YScSi2O7 (space group C2)
functional: DFT-PBEsol
ΔH_mix relative to Sc2Si2O7 (C2/m) and Y2Si2O7 (C2/m): -0.378 meV per atom